Simulation summary

formula, symmetry, method, atomic volume [Å³/atom]
CuGaGe, No. 216, vdW-DF3-opt2, 17